Computed values

Task: estimate the PBEsol result for the (0 1 0) facet of CaAuIn2 (Cmcm) (10.8 Å film).
Answer: electron work function 3.24 eV

Q: What does r2SCAN give for the (1 0 0) facet of SrZnGa (Imm2) (9.2 Å film)?
A: The electron work function is 3.36 eV.